Computed values

r2SCAN meta-GGA predicts that Sr₂BiInO₆ (P2₁/c, no. 14) has a ΔE(VB1–VB2) of 0.00 eV.
r2SCAN+rVV10 predicts that In₄SnGeS₈ (R3m, no. 160) has a B0 of 61 GPa.